r2SCAN+rVV10 gives monoclinic Cs₂Ag₂PaSe₄ in C2/m a distance to the convex hull of 0.0 meV/atom, an energy of cohesion of 4.05 eV/atom, a ρ of 6.34 g/cm^3 and an E_form (SOC) of -1.206 eV/atom.